With PET-OMat-S (machine-learned potential), we obtain for Fe₂AlGe [Fmm2, no. 42] a bulk modulus K of 176 GPa.